Computed values

compound & symmetry & case & theory & remark & result & experimental value \\
\hline
Cd2STe & R-3m & at 2 GPa & r2SCAN+rVV10 & - & cell volume per atom 23.1 Å³/atom & - \\
TiPt$_5$ & Cmmm & - & r2SCAN+rVV10 & - & calculated E$_g$ 0.00 eV & - \\
Mg5ZnO6 & P4/mmm & - & HSE06 hybrid DFT & - & calculated direct gap E$_g$,dir 5.533 eV & - \\
Ba$_2$SeH$_2$ & I4/mmm & - & BEEF-vdW & - & ΔH$_f$ -1.15 eV atom⁻¹ & - \\
CaYZn$_2$ & Fm$\bar{3}$m & - & r2SCAN meta-GGA & - & resistivity ρ at 300 K 25.0 μΩ-cm & - \\
KSnH & P2$_1$/m & - & r2SCAN meta-GGA & - & calculated E$_g$ 0.68 eV & - \\
GaPOS$_3$ & P1 & - & DFT (PBEsol) & - & bulk modulus 26 GPa & - \\
Cd$_2$AgAlTe$_4$ & I$\bar{4}$2m & - & PBEsol+D3(BJ) & - & conduction-band effective mass 0.08 m_e & - \\
ZrMoSe$_3$Te & P3m1 & - & r2SCAN+rVV10 & - & cell volume per atom 24.0 Å³/atom & - \\
Cu$_2$In$_2$Sb & P$\bar{3}$m1 & - & r2SCAN+rVV10 & - & cell volume per atom 20.4 Å³/atom & - \\
Ag$_4$Zn$_2$Al & Cmmm & - & r2SCAN+SOC & doubtful: it includes the strain energy of another functional's geometry & ΔH$_f$ 0.01 eV atom⁻¹ & - \\
yellow HgI$_2$ & Cmc2$_1$ & P = 2 GPa & r2SCAN+D3(BJ) & without LO-TO splitting & ω$_{max}$(Γ) 189 1/cm & HgI2 (red, P42/nmc) at ambient pressure: highest zone-centre phonon 144 cm⁻¹ (single crystal, B1g mode; some weaker modes not observed, Raman) \\